DFT results

HSE06-D3(BJ)//r²SCAN+rVV10 gives the reaction Al(CH3)3(g) → Al(CH3)2* + CH3* (dissociative adsorption; Al(CH3)2 goes to the As atom and CH3 to the In atom) at two bonded surface atoms (bare In and bare As) on clean (110) surface of InAs (surface cell area 1.57 nm²) (remark: r2SCAN+rVV10 missed its lab check on barriers) an Ea from the adsorbed state of 0.53 eV, an ETS relative to separated reactants of -0.87 eV and an energy barrier of the reverse step of 0.41 eV. HSE06-D3(BJ)//r²SCAN+rVV10 predicts that the reaction N-H* + ZrCl4 → N-ZrCl3* + HCl on amorphous Si3N4 with surface densities of 4.3 NH2 and 4.3 NH per nm² (1.16 nm² surface unit cell) (remark: r2SCAN+rVV10 missed its lab check on barriers; an unconfirmed saddle; its edge-sharing tetrahedra may be unusually reactive; one patch of a glass that a learned potential made; the slab has a lower form) has an activation barrier relative to the adsorbed state of 1.14 eV and an ETS relative to the separated reactants of -1.22 eV. HSE06-D3(BJ)//r²SCAN+rVV10 with a CCSD(T) cluster correction predicts that the reaction Cl* + H* → HCl(g) (recombinative desorption) at neighbouring atoms of two dimers in one row (Si-Cl and Si-H) on otherwise H-terminated Si(001)-(2×1) with one C atom as the dimer partner of the first atom (surface cell area 2.36 nm²) (remark: r2SCAN+rVV10 missed its lab check on barriers; a state with two lone dangling bonds may have a lower, spin-polarized form; the saddle may be that of another motion) has a forward activation energy of 3.29 eV and a reverse activation barrier measured from the adsorbed final state of 0.07 eV. RPBE//r²SCAN+rVV10 gives the reaction SiH2(NEt2)2 → C8H21N2Si* + H* (by C-H scission; SiH2(NEt2)2 = bis(diethylamino)silane) on bare Mo(110) surface (1.12 nm² surface unit cell) (remark: r2SCAN+rVV10 missed its lab check on barriers; crowded by its periodic images) an activation barrier relative to the adsorbed state of 0.70 eV. r²SCAN+rVV10 gives the etch step HBr(g) → Br (on 1 Al) + H (on 1 O) (HBr splitting its H-Br bond, starting over Al and O) on clean (0001) facet of α-Al2O3 (surface unit cell of 1.37 nm²) (remark: not checked against measurements; no saddle was found) an Ea from the initial state of the path of 0.00 eV. r²SCAN+rVV10 gives the reaction Si-N + HF → Si-F + H-N of one molecule with one Si-N bond in Si52N56H16 supercell representing Si-rich amorphous SiN:H with 13 at% H (at the bond with the lowest TS energy found) (remark: barely checked against measurements; the glass is a bond-switching model; probably about 0.2 eV too low, to judge by coupled cluster on molecules; the molecule may have easier ways to react; the attacked bond doesn't fully break) an ETS − E(lowest state of the molecule beside the bond) of 0.43 eV. r²SCAN+rVV10 gives the reaction O-Hf(NEtMe)3* + iPrOH → O-Hf(NEtMe)2(OiPr)* + HNEtMe (co-reactant's ligand exchange; following O-H* + Hf(NEtMe)4 → O-Hf(NEtMe)3* + HNEtMe; the grafted Hf is bonded to one O and one OH of the surface) on silanol-terminated SiO2(101) in the α-cristobalite structure, αOH = 4.9 OH/nm² (single silanols only) (surface cell area 1.63 nm²) (remark: this method missed its lab check on barriers; the saddle covers only part of the step) an Ea from the adsorbed state of 0.30 eV, an ETS relative to separated reactants of -0.73 eV, a reverse activation barrier measured from the adsorbed final state of 0.41 eV and an energetic span of the reaction path, desorption included (largest rise from any state to a later one) of 0.67 eV. ωB97M-V//r²SCAN+rVV10 gives the reaction N-H* + N-AlMe(OiPr)* → (N)2Al(OiPr)* + CH4 (later ligand exchange; following N-H* + AlMe2(OiPr) → N-AlMe(OiPr)* + CH4; the grafted Al is bonded to one N and one NH2 of the surface) on AlN(10-10), with one NH2 on each top Al and one H on each top N (0.93 nm² cell) (remark: r2SCAN+rVV10 missed its lab check on barriers; may be largely strain) a forward activation energy of 1.82 eV and a reverse activation barrier measured from the adsorbed final state of 1.40 eV.